First-principles data

According to MEAM (force field), the (001) surface of CrCo (Pmma) (17.2 Å film) has a surface formation energy of 1.83 J m-2.